Calculated properties

compound & method & remark & migration barrier of the pair of substitutional Si and a vacancy on Ir sites (along [310]) [eV] & migration barrier of the pair of substitutional Si and a vacancy on Ir sites (along [-130]) [eV] \\
\hline
Si diffusion along the Σ5 (001) twist grain boundary in fcc Ir & RPBE & the same calculation in r2SCAN missed its lab check & 1.07 & 1.07 \\